DFT results

When K3Cd4As4 (I4/mmm) is calculated with DFT (r2SCAN), the net magnetic moment μ is 0.00 μB per atom.